With vdW-DF2, we obtain for Fe2BP3O12 (P63/m) an E_f of -2.08 eV per atom.